monoclinic ordered MgSnAs₀.₅P₁.₅ (001) surface (C2, monoclinic), a half-occupied layer of As termination above Mg by r²SCAN+rVV10 → Δz of surface As (positive away from the slab center) -0.32 Å